{"formula": "CrRuCo4Al2", "sg": "R-3m", "xc": "PBEsol+DMFT", "largest lasting moment of a d shell in the paramagnet [μB]": 2.673, "largest instantaneous moment of a d shell [μB]": 3.145}
{"formula": "AlB2-type NbB2", "sg": "P6/mmm", "xc": "PBEsol+DMFT", "largest lasting moment of a d shell in the paramagnet [μB]": 0.074, "largest instantaneous moment of a d shell [μB]": 1.678, "mass enhancement of the quasiparticles": 1.062}
{"formula": "intermetallic Ni₁₂AlAgCu₂", "sg": "P-1, triclinic", "xc": "PBEsol+DMFT", "largest lasting moment of a d shell in the paramagnet [μB]": 0.306, "largest instantaneous moment of a d shell [μB]": 1.019, "mass enhancement of the quasiparticles": 2.135}
{"formula": "intermetallic Ca₂Ru₂Zn", "sg": "Immm, orthorhombic", "xc": "PBEsol+DMFT", "largest lasting moment of a d shell in the paramagnet [μB]": 0.087, "largest instantaneous moment of a d shell [μB]": 1.365, "mass enhancement of the quasiparticles": 1.147}